- bare RuAl(110), surface Al atom (bonded to 6 Ru and 4 Al, and to 2 C and Co of the adsorbate; 0.2 Å below the adsorbate-free surface's top heavy atom) beside intact adsorbed dicobalt hexacarbonyl tert-butylacetylene, coverage 1.00 per nm²: RPBE ΔSCF on r²SCAN+rVV10 geometries (remark: its lab check passed, but had no case like this; partly dissociated, with a bond stretched by over 18%; at best metastable, as a reacted form is lower) aluminum 2p3/2 core-electron binding energy shift (ΔCEBE) from the same level in the substrate 0.60 eV
- Al (Fm-3m), adsorbed atomic O on the (111) surface, unreconstructed, with the B step (close-packed, with a triangular microfacet), on the vicinal (332) surface with terraces 13.1 Å wide, one O per 8.5 Å of step, with O at the step, in an fcc hollow, bonded to 2 Al of the step's edge and 1 Al of the terrace: GGA-PBEsol (remark: converged only to about 0.04 eV) ΔΦ relative to the clean surface -0.04 eV
- non-crystalline In-Zn oxide of metal composition In:Zn = 5:1, In atom (bonded to 6 O; 3.68 Å from the defect) at interstitial H (charge -1; as H on metal; nearest metals Zn at 1.7 Å, In at 2.0 Å, Zn at 2.5 Å, Zn at 3.2 Å and In at 3.3 Å): HSE06 on r²SCAN geometries (remark: such values missed their lab check, which had only other elements; a learned potential made the glass; usually not the lowest form at this charge; the sign means little, as η is near 1) C_Q(¹¹⁵In) 167 MHz
- *BH3 → *BH2 + *H on Mo(321) predosed with iodine to 6.3 atoms nm⁻², in-plane cell area 1.11 nm²: harmonic transition-state theory on r²SCAN+rVV10//rev-vdW-DF2 (remark: the same calculation in rev-vdW-DF2 missed its lab check on clean surfaces' barriers) log10(kf/s⁻¹) at 200 °C 11.6, log10(kf/s⁻¹) at 300 °C 11.9, log10(kf/s⁻¹) at 400 °C 12.1, log10 of the reverse rate constant in s⁻¹ at 300 °C, per site at unit coverages 6.1